First-principles data

| Formula | Symmetry | Case | Method | Color coordinate a* | CIE b* | C* value in CIELAB colour space | α_sol (flat surface) [%] | Visible light transmission (VLT) at 10 nm film thickness [%] | Photon-energy span of the hyperbolic band [eV] |
|---|---|---|---|---|---|---|---|---|---|
| MgZr5N6 | C2/m | wavelength: 633, thickness: 10 | DFT (r2SCAN) | -9 | 52 | 53 | 30 | 70 | 0.00 |